Measurements on Cu3Pt (Pm-3m) find a = 3.682 Å (ordered Cu3Au type). Calculations on L12 Cu₃Pt with PBE yield a density of 12.36 g/cm³, a mean distance to the nearest neighbour of 2.637 Å, a lattice constant a of 3.729 Å and a mean distance from the Cu site to its 12 nearest neighbours of 2.637 Å.

Calculations on rhombohedral Sn₂Au₃Pd₃ in R-3m, #166 with r²SCAN yield a volume of 18 Å³/atom.